* bilayer of GaSe-type Ga2SeTe (Te-Ga-Ga-Se from the bottom) on SnSe2 midway between AbC AbbA and AbC BccB stacking, stacking notation starts at the bottom, capitals mark anions, common in-plane lattice imposed on the layers: rev-vdW-DF2 (remark: not checked against measurements; rough, as the gap is nearly or fully closed; sensitive to the choice of valence shells) energy relative to AbC AbbA stacking 25.01 meV per unit cell, interlayer spacing d (between the facing atomic planes) 3.317 Å